DFT results

Formula  Space group  Case  Method  Remark  Result
Ni  Fm-3m, #225  freestanding 1.21 nm thick membrane with (100) surface orientation, made, 7 atomic layers, 300 K, current along [011]  RPBE on rescaled PBEsol geometries  not checked against measurements  ballistic conductance per unit width for a Fermi level shift of -0.2 eV 23.7 G₀/nm; ballistic conductance per unit width for a Fermi level shift of -0.1 eV 24.8 G₀/nm; ballistic conductance per unit width for a Fermi level shift of +0.1 eV 23.7 G₀/nm; ballistic conductance per unit width for a Fermi level shift of +0.2 eV 21.4 G₀/nm
Al<sub>3</sub>Pd<sub>2</sub>  P-3m1, #164  freestanding 1.05 nm thick membrane with (11-20) surface orientation, made, 5 atomic layers, 300 K, current along [0001]  PBEsol + non-self-consistent spin-orbit coupling on rescaled r²SCAN geometries  not checked against measurements  ballistic conductance per unit width 6.12 G₀/nm; ballistic conductance normalised to cross-sectional area 0.451 ×10¹⁵ S/m²; (G<sub>bal</sub>/A)/(G<sub>bal</sub>/A)_bulk 1.00; conductivity normalised by its bulk value at the same constant τ 0.771